Simulation summary

Formula; Symmetry; Method; Remark; net spin moment [μB/atom]
GaSbO2; P63/mmc; r2SCAN; -; 0.0
Cs1 F4 Tl1; Pbcm, orthorhombic; r2SCAN; -; 0.0
Cu1 N32 Si15; R3̄, rhombohedral; PBE0; the magnetic order is undecided; 0.0
ScIn31Te32S16; Cm; HSEsol; -; 0.0
Al2 Te2 Y7; Imm2, orthorhombic; r2SCAN; -; 0.0
Sn1 V7; I4/mmm, tetragonal; PBEsol; -; 0.0
HfTa3C2; P3m1; r2SCAN; the magnetic order is undecided; 0.0
Pa5 Sc3; P4/mmm, tetragonal; r2SCAN; -; 0.0